Relaxed structures from a DFT study of interstitial O at the perfect screw dislocation in Ge (Fd-3m)

They can include metastable forms and reference structures, such as a clean host or a free molecule. Learned potentials proposed many of the starting structures, and made any amorphous part.

The defect in the dipole's cell (Ge576O, charge -2), relaxed in r2SCAN:
577
Lattice="21.2816 -19.7002 2.0054 20.7081 19.7002 -2.014 0 0 16.0607" pbc="T T T"
Ge 30.171 10.254 -1.003
Ge 27.837 9.481 -0.768
Ge 13.864 6.902 -0.66
Ge 13.872 9.36 -0.724
Ge 25.519 6.195 -0.558
Ge 16.188 10.204 -0.583
Ge 23.173 10.287 -0.564
Ge 16.188 12.664 -0.554
Ge 25.486 13.593 -0.604
Ge 18.552 6.136 -0.486
Ge 20.865 6.982 -0.473
Ge 20.857 9.442 -0.518
Ge 23.167 12.748 -0.514
Ge 18.502 13.507 -0.473
Ge 18.584 3.679 -0.335
Ge 18.479 15.966 -0.336
Ge 20.783 16.822 -0.314
Ge 20.72 19.277 -0.061
Ge 16.446 0.377 -0.028
Ge 40.814 0.402 -0.004
Ge 14.19 -0.481 0.065
Ge 5.84 0.479 0.091
Ge 33.909 2.628 0.182
Ge 30.092 0.555 0.305
Ge 25.755 -3.658 0.404
Ge 14.12 -2.943 0.377
Ge 5.71 2.925 0.367
Ge 36.142 3.625 0.359
Ge 28.073 -2.811 0.553
Ge 8.04 3.67 0.611
Ge 11.826 -6.295 0.744
Ge 11.841 -3.875 0.66
Ge 8.047 6.15 0.726
Ge 30.46 -6.969 0.867
Ge 31.341 6.963 0.872
Ge 31.358 9.425 0.95
Ge 10.359 9.419 1.004
Ge 9.471 -6.987 1.079
Ge 10.362 6.954 1.081
Ge 32.775 -6.166 1.226
Ge 28.988 6.277 1.228
Ge 12.695 10.193 1.236
Ge 32.772 -3.686 1.334
Ge 28.995 3.858 1.324
Ge 26.674 10.292 1.29
Ge 26.675 12.759 1.349
Ge 7.067 -2.77 1.437
Ge 12.751 2.792 1.401
Ge 15.049 6.103 1.398
Ge 17.363 9.4 1.442
Ge 24.348 9.472 1.426
Ge 15.012 13.485 1.439
Ge 22.039 6.167 1.542
Ge 17.369 6.94 1.494
Ge 24.354 7.013 1.46
Ge 19.679 10.243 1.488
Ge 19.67 12.702 1.529
Ge 21.983 13.547 1.518
Ge 4.755 -3.639 1.57
Ge 35.102 -2.929 1.583
O 32.844 2.647 1.634
Ge 26.711 2.917 1.589
Ge 15.067 3.641 1.562
Ge 10.759 -0.57 1.676
Ge 19.759 2.856 1.706
Ge 22.063 3.707 1.684
Ge 21.953 16.005 1.663
Ge 34.974 -0.475 1.849
Ge 26.64 0.453 1.904
Ge 17.541 -0.455 2.039
Ge 24.379 -0.397 1.993
Ge 2.294 0.438 1.984
Ge 12.974 0.369 1.981
Ge 19.841 0.402 1.985
Ge 37.299 0.367 1.972
Ge 6.97 -0.339 2.124
Ge 20.037 -16.843 2.267
Ge 22.342 -15.986 2.288
Ge 22.237 -3.698 2.299
Ge 17.595 -2.913 2.275
Ge 24.541 -2.844 2.343
Ge 22.321 -13.527 2.428
Ge 19.956 -7.002 2.436
Ge 22.269 -6.155 2.448
Ge 15.29 -3.76 2.386
Ge 37.249 2.814 2.356
Ge 4.541 3.743 2.379
Ge 17.658 -12.766 2.474
Ge 24.635 -12.683 2.508
Ge 17.649 -10.306 2.525
Ge 24.633 -10.223 2.539
Ge 19.966 -9.461 2.479
Ge 15.301 -6.216 2.525
Ge 15.339 -13.609 2.559
Ge 26.957 -6.918 2.617
Ge 10.628 -2.898 2.606
Ge 12.984 -9.5 2.731
Ge 26.95 -9.377 2.679
Ge 12.987 -7.048 2.739
Ge 29.311 -3.646 2.692
Ge 9.198 3.009 2.743
Ge 29.295 -6.119 2.813
Ge 32.524 6.163 2.831
Ge 9.102 0.599 3.043
Ge 30.093 0.616 2.951
Ge 32.38 3.719 3.006
Ge 30.174 10.264 3.017
Ge 33.98 -7.053 3.231
Ge 8.298 -6.127 3.155
Ge 11.546 6.11 3.157
Ge 8.319 -3.654 3.286
Ge 30.064 3.021 3.341
Ge 11.546 3.642 3.316
Ge 27.836 7.025 3.299
Ge 13.865 9.396 3.297
Ge 27.842 9.484 3.279
Ge 31.619 -2.885 3.366
Ge 13.87 6.93 3.362
Ge 16.189 10.214 3.431
Ge 23.17 10.278 3.449
Ge 25.484 13.58 3.397
Ge 18.545 6.126 3.526
Ge 25.517 6.2 3.466
Ge 20.859 6.974 3.537
Ge 20.854 9.434 3.493
Ge 16.182 12.672 3.458
Ge 23.167 12.738 3.497
Ge 18.496 13.515 3.543
Ge 36.282 -3.756 3.582
Ge 3.548 -2.838 3.636
Ge 16.262 2.817 3.629
Ge 25.537 3.743 3.592
Ge 38.59 -2.914 3.693
Ge 23.234 2.893 3.713
Ge 18.573 3.666 3.675
Ge 18.473 15.975 3.682
Ge 20.778 16.825 3.705
Ge 38.536 -0.455 3.925
Ge 27.966 -0.341 3.859
Ge 3.384 -0.392 3.982
Ge 21.005 -0.422 4.022
Ge 16.307 0.368 3.993
Ge 23.289 0.438 3.99
Ge 33.949 0.397 3.988
Ge 40.837 0.4 3.982
Ge 20.697 19.279 3.981
Ge 13.99 -0.499 4.113
Ge 5.638 0.467 4.073
Ge 23.521 -16.808 4.266
Ge 18.855 -16.031 4.314
Ge 18.765 -3.732 4.299
Ge 21.069 -2.877 4.276
Ge 31.745 -0.558 4.308
Ge 21.149 -12.722 4.447
Ge 18.789 -6.191 4.438
Ge 25.743 -3.639 4.416
Ge 14.118 -2.944 4.392
Ge 5.707 2.927 4.383
Ge 36.062 3.65 4.435
Ge 18.832 -13.57 4.46
Ge 25.807 -13.5 4.518
Ge 21.14 -10.261 4.489
Ge 23.459 -9.417 4.532
Ge 16.475 -7.033 4.52
Ge 23.453 -6.954 4.481
Ge 28.056 -2.77 4.542
Ge 14.165 -12.792 4.625
Ge 16.479 -9.492 4.551
Ge 25.772 -6.106 4.577
Ge 11.786 -3.688 4.638
Ge 28.129 -12.684 4.689
Ge 14.163 -10.335 4.688
Ge 28.129 -10.226 4.702
Ge 11.78 -6.168 4.746
Ge 33.758 2.798 4.711
Ge 7.984 3.86 4.665
Ge 8.002 6.28 4.755
Ge 30.465 -6.984 4.887
Ge 31.34 6.976 4.91
Ge 30.458 -9.443 4.961
Ge 10.363 9.428 5.02
Ge 31.346 9.435 4.976
Ge 9.465 -6.97 5.102
Ge 10.358 6.969 5.089
Ge 32.82 -6.292 5.224
Ge 32.833 -3.87 5.307
Ge 29.023 6.167 5.268
Ge 12.692 10.209 5.28
Ge 26.656 10.319 5.305
Ge 7.075 -2.809 5.415
Ge 12.764 2.753 5.446
Ge 28.955 3.693 5.428
Ge 15.049 6.087 5.41
Ge 24.342 9.472 5.443
Ge 26.658 12.773 5.369
Ge 17.369 6.934 5.508
Ge 24.343 7.012 5.478
Ge 17.365 9.395 5.452
Ge 19.682 10.241 5.5
Ge 19.677 12.702 5.537
Ge 15.016 13.483 5.462
Ge 21.992 13.551 5.529
Ge 4.76 -3.66 5.57
Ge 35.112 -2.937 5.59
Ge 26.651 2.92 5.638
Ge 15.077 3.62 5.581
Ge 22.03 6.171 5.557
Ge 9.073 0.555 5.687
Ge 19.752 2.857 5.718
Ge 22.057 3.712 5.696
Ge 21.966 16.011 5.672
Ge 35.183 -0.472 5.89
Ge 26.826 0.473 5.891
Ge 17.535 -0.458 6.004
Ge 6.858 -0.383 5.987
Ge 24.51 -0.391 6.005
Ge 19.818 0.402 5.973
Ge 37.442 0.374 5.995
Ge 12.863 0.326 6.145
Ge 2.289 0.435 6.051
Ge 20.048 -16.847 6.276
Ge 22.351 -15.995 6.297
Ge 22.245 -3.689 6.318
Ge 17.587 -2.913 6.282
Ge 22.328 -13.535 6.441
Ge 15.285 -3.766 6.405
Ge 24.555 -2.837 6.369
Ge 37.285 2.818 6.355
Ge 4.539 3.743 6.392
Ge 17.658 -12.756 6.493
Ge 24.642 -12.689 6.523
Ge 17.651 -10.297 6.544
Ge 19.968 -9.454 6.497
Ge 19.96 -6.995 6.455
Ge 15.301 -6.222 6.533
Ge 22.276 -6.149 6.465
Ge 15.338 -13.591 6.599
Ge 24.633 -10.231 6.554
Ge 26.951 -6.948 6.624
Ge 9.2 2.883 6.608
Ge 12.976 -9.499 6.718
Ge 26.958 -9.414 6.687
Ge 12.978 -7.039 6.703
Ge 29.274 -3.66 6.672
Ge 29.276 -6.128 6.82
Ge 10.629 -3.02 6.768
Ge 32.494 3.653 6.778
Ge 32.518 6.125 6.848
Ge 31.719 -0.61 6.946
Ge 30.166 10.265 7.037
Ge 10.73 -0.611 7.061
Ge 8.277 -6.123 7.179
Ge 31.622 -3.024 7.233
Ge 11.527 6.103 7.164
Ge 33.976 -7.033 7.296
Ge 8.278 -3.655 7.33
Ge 11.508 3.632 7.296
Ge 27.823 7.043 7.272
Ge 13.872 9.359 7.303
Ge 27.831 9.491 7.269
Ge 30.18 2.884 7.409
Ge 13.864 6.901 7.369
Ge 16.191 10.199 7.443
Ge 25.487 13.593 7.426
Ge 18.551 6.137 7.544
Ge 25.513 6.199 7.478
Ge 20.857 9.442 7.512
Ge 23.173 10.287 7.466
Ge 16.193 12.656 7.467
Ge 23.167 12.748 7.516
Ge 36.281 -3.76 7.592
Ge 3.571 -2.842 7.641
Ge 25.504 3.743 7.637
Ge 20.865 6.982 7.558
Ge 18.504 13.505 7.554
Ge 38.585 -2.913 7.717
Ge 16.281 2.826 7.655
Ge 23.208 2.892 7.732
Ge 18.585 3.679 7.696
Ge 18.484 15.963 7.689
Ge 20.788 16.82 7.714
Ge 33.856 0.324 7.852
Ge 38.535 -0.459 7.991
Ge 3.527 -0.391 8.001
Ge 20.979 -0.423 8.013
Ge 27.846 -0.389 8.021
Ge 16.447 0.378 8.002
Ge 23.278 0.434 7.959
Ge 40.816 0.402 8.025
Ge 20.729 19.276 7.963
Ge 14.191 -0.481 8.095
Ge 5.841 0.481 8.119
Ge 23.515 -16.806 8.291
Ge 18.879 -16.023 8.323
Ge 18.756 -3.727 8.312
Ge 21.061 -2.876 8.288
Ge 30.062 0.551 8.323
Ge 25.751 -3.66 8.435
Ge 14.119 -2.942 8.408
Ge 5.712 2.926 8.395
Ge 36.072 3.622 8.422
Ge 18.842 -13.566 8.471
Ge 25.81 -13.499 8.542
Ge 21.155 -12.72 8.457
Ge 21.144 -10.262 8.501
Ge 23.46 -9.419 8.545
Ge 16.466 -7.033 8.537
Ge 23.452 -6.96 8.497
Ge 18.781 -6.187 8.452
Ge 14.145 -12.773 8.647
Ge 16.473 -9.491 8.568
Ge 25.772 -6.122 8.59
Ge 28.069 -2.814 8.584
Ge 33.76 2.748 8.581
Ge 8.042 3.67 8.639
Ge 14.145 -10.305 8.705
Ge 28.126 -10.21 8.748
Ge 11.839 -3.874 8.69
Ge 28.124 -12.664 8.756
Ge 11.825 -6.294 8.775
Ge 8.047 6.149 8.755
Ge 30.461 -6.972 8.896
Ge 31.343 6.98 8.921
Ge 30.462 -9.437 8.978
Ge 10.359 9.416 9.033
Ge 31.354 9.439 8.989
Ge 9.468 -6.978 9.112
Ge 10.363 6.952 9.11
Ge 32.776 -6.171 9.254
Ge 28.991 6.282 9.26
Ge 12.696 10.188 9.264
Ge 26.671 10.297 9.327
Ge 32.78 -3.692 9.362
Ge 12.752 2.791 9.431
Ge 28.98 3.862 9.357
Ge 15.049 6.103 9.429
Ge 26.674 12.764 9.382
Ge 7.066 -2.768 9.464
Ge 17.368 6.942 9.525
Ge 24.351 7.017 9.496
Ge 17.362 9.401 9.472
Ge 24.346 9.476 9.459
Ge 19.679 10.244 9.519
Ge 15.02 13.463 9.461
Ge 21.983 13.548 9.549
Ge 4.754 -3.639 9.6
Ge 35.114 -2.947 9.606
Ge 26.701 2.922 9.63
Ge 15.068 3.641 9.593
Ge 22.037 6.169 9.575
Ge 19.67 12.702 9.559
Ge 10.759 -0.569 9.706
Ge 19.754 2.857 9.742
Ge 22.055 3.709 9.725
Ge 21.953 16.005 9.694
Ge 34.991 -0.499 9.877
Ge 26.632 0.457 9.941
Ge 24.374 -0.397 10.027
Ge 2.3 0.438 10.011
Ge 12.975 0.369 10.012
Ge 19.841 0.402 10.018
Ge 37.308 0.369 10.002
Ge 17.541 -0.454 10.071
Ge 6.97 -0.337 10.152
Ge 20.048 -16.843 10.295
Ge 22.35 -15.985 10.316
Ge 22.236 -3.699 10.33
Ge 17.595 -2.912 10.306
Ge 15.29 -3.759 10.417
Ge 24.54 -2.844 10.374
Ge 37.268 2.818 10.369
Ge 4.547 3.744 10.408
Ge 22.323 -13.526 10.457
Ge 17.657 -12.768 10.504
Ge 24.636 -12.682 10.538
Ge 19.965 -9.462 10.509
Ge 19.955 -7.002 10.467
Ge 22.269 -6.156 10.478
Ge 15.336 -13.61 10.597
Ge 17.648 -10.307 10.557
Ge 24.634 -10.223 10.569
Ge 26.956 -6.92 10.646
Ge 15.301 -6.215 10.556
Ge 10.627 -2.896 10.638
Ge 26.95 -9.379 10.709
Ge 29.311 -3.654 10.719
Ge 32.542 3.639 10.673
Ge 12.982 -9.495 10.765
Ge 12.988 -7.045 10.77
Ge 29.295 -6.125 10.842
Ge 9.198 3.01 10.773
Ge 32.544 6.108 10.839
Ge 30.094 0.595 10.963
Ge 9.101 0.6 11.073
Ge 30.172 10.273 11.052
Ge 8.296 -6.121 11.19
Ge 11.546 6.11 11.188
Ge 33.982 -7.059 11.259
Ge 8.315 -3.649 11.316
Ge 30.199 3.003 11.271
Ge 11.546 3.641 11.345
Ge 27.84 7.024 11.331
Ge 13.864 9.396 11.328
Ge 27.843 9.484 11.311
Ge 31.621 -2.903 11.391
Ge 13.869 6.93 11.393
Ge 25.482 13.582 11.43
Ge 25.52 6.202 11.498
Ge 20.852 9.436 11.525
Ge 16.189 10.213 11.464
Ge 23.168 10.281 11.482
Ge 16.182 12.671 11.492
Ge 23.165 12.74 11.529
Ge 36.3 -3.787 11.593
Ge 25.54 3.745 11.634
Ge 18.543 6.129 11.558
Ge 20.858 6.977 11.57
Ge 18.496 13.514 11.574
Ge 38.598 -2.919 11.718
Ge 3.549 -2.838 11.667
Ge 16.26 2.818 11.66
Ge 23.236 2.894 11.749
Ge 18.57 3.669 11.71
Ge 18.474 15.974 11.713
Ge 20.778 16.825 11.737
Ge 38.556 -0.46 11.945
Ge 27.964 -0.344 11.889
Ge 3.384 -0.392 12.012
Ge 16.306 0.369 12.024
Ge 23.289 0.439 12.025
Ge 33.971 0.352 12.007
Ge 40.852 0.399 12.006
Ge 20.699 19.279 12.012
Ge 13.99 -0.499 12.143
Ge 21.005 -0.421 12.055
Ge 5.639 0.466 12.103
Ge 23.529 -16.808 12.293
Ge 18.871 -16.03 12.336
Ge 18.765 -3.732 12.33
Ge 21.07 -2.876 12.307
Ge 31.751 -0.578 12.323
Ge 25.744 -3.639 12.447
Ge 14.118 -2.943 12.423
Ge 5.707 2.927 12.414
Ge 36.079 3.64 12.437
Ge 18.837 -13.57 12.487
Ge 25.808 -13.5 12.548
Ge 21.152 -12.721 12.476
Ge 21.142 -10.26 12.518
Ge 23.454 -6.954 12.511
Ge 18.79 -6.19 12.468
Ge 33.763 2.786 12.546
Ge 16.479 -9.492 12.581
Ge 23.46 -9.416 12.562
Ge 16.476 -7.032 12.55
Ge 25.773 -6.107 12.608
Ge 28.06 -2.775 12.57
Ge 14.164 -12.789 12.652
Ge 28.129 -12.685 12.719
Ge 14.164 -10.333 12.72
Ge 28.129 -10.228 12.732
Ge 11.786 -3.687 12.669
Ge 7.985 3.859 12.696
Ge 11.781 -6.165 12.778
Ge 8.001 6.28 12.786
Ge 30.465 -6.99 12.917
Ge 31.352 6.957 12.915
Ge 30.458 -9.448 12.99
Ge 31.354 9.421 12.993
Ge 9.464 -6.964 13.136
Ge 10.358 6.968 13.12
Ge 10.363 9.427 13.052
Ge 32.82 -6.304 13.253
Ge 32.831 -3.886 13.334
Ge 29.041 6.149 13.285
Ge 12.692 10.209 13.312
Ge 26.656 10.318 13.337
Ge 7.076 -2.81 13.45
Ge 29.054 3.671 13.414
Ge 15.048 6.088 13.442
Ge 26.658 12.773 13.4
Ge 12.763 2.753 13.477
Ge 17.367 6.936 13.541
Ge 24.344 7.013 13.509
Ge 17.363 9.398 13.486
Ge 24.342 9.473 13.474
Ge 19.681 10.243 13.533
Ge 15.014 13.482 13.499
Ge 4.759 -3.658 13.603
Ge 35.131 -2.995 13.594
Ge 26.716 2.923 13.644
Ge 15.075 3.621 13.613
Ge 22.031 6.171 13.587
Ge 19.675 12.703 13.571
Ge 21.99 13.552 13.562
Ge 9.073 0.555 13.718
Ge 19.752 2.857 13.749
Ge 22.057 3.713 13.729
Ge 21.964 16.012 13.705
Ge 35.236 -0.554 13.863
Ge 26.839 0.475 13.925
Ge 17.535 -0.458 14.035
Ge 6.858 -0.384 14.017
Ge 24.518 -0.387 14.036
Ge 19.817 0.402 14.005
Ge 37.464 0.363 14.01
Ge 2.29 0.435 14.083
Ge 12.863 0.326 14.176
Ge 20.065 -16.847 14.295
Ge 22.363 -15.994 14.322
Ge 22.249 -3.688 14.348
Ge 17.588 -2.913 14.312
Ge 15.286 -3.765 14.435
Ge 24.559 -2.835 14.4
Ge 37.315 2.814 14.353
Ge 4.538 3.742 14.424
Ge 22.33 -13.534 14.47
Ge 17.661 -12.758 14.52
Ge 19.969 -9.454 14.527
Ge 19.961 -6.995 14.486
Ge 22.277 -6.147 14.496
Ge 15.344 -13.599 14.618
Ge 24.643 -12.688 14.553
Ge 17.653 -10.298 14.573
Ge 24.633 -10.231 14.584
Ge 15.302 -6.221 14.563
Ge 9.199 2.883 14.641
Ge 32.505 3.646 14.628
Ge 12.978 -9.497 14.747
Ge 26.958 -9.416 14.717
Ge 12.979 -7.037 14.733
Ge 26.951 -6.95 14.655
Ge 29.273 -3.666 14.702
Ge 29.275 -6.133 14.849
Ge 10.629 -3.02 14.8
Ge 32.532 6.111 14.851
Ge 31.728 -0.624 14.961
Ge 10.73 -0.611 15.092
Ge 8.278 -6.122 15.213
Ge 11.527 6.104 15.196
Ge 33.974 -7.034 15.329
Ge 31.62 -3.031 15.257
Ge 11.507 3.633 15.327
Ge 27.831 7.03 15.29
Ge 8.28 -3.655 15.365
Ge 30.228 2.878 15.442
Ge 36.278 -3.761 15.632
Ge 25.534 3.74 15.646
Ge 38.583 -2.915 15.748
Ge 3.57 -2.841 15.674
Ge 16.28 2.825 15.685
Ge 33.929 0.217 15.775
Ge 23.229 2.893 15.752
Ge 38.533 -0.46 16.022
Ge 3.524 -0.391 16.035
Ge 20.981 -0.422 16.042
Ge 23.282 0.435 15.988
Ge 27.872 -0.386 16.05
Ge 23.514 -16.806 16.324
Ge 18.899 -16.025 16.334
Ge 18.758 -3.726 16.341
Ge 21.063 -2.876 16.317
Ge 18.843 -13.567 16.499
Ge 21.155 -12.72 16.487
Ge 21.144 -10.262 16.531
Ge 23.453 -6.958 16.527
Ge 18.782 -6.186 16.482
Ge 25.809 -13.5 16.573
Ge 16.475 -9.491 16.597
Ge 23.46 -9.418 16.576
Ge 16.467 -7.033 16.567
Ge 25.773 -6.121 16.62
Ge 14.154 -12.775 16.666
Ge 14.148 -10.307 16.732
Ge 28.124 -12.664 16.787
Ge 28.126 -10.21 16.779
Ge 30.462 -9.435 17.009
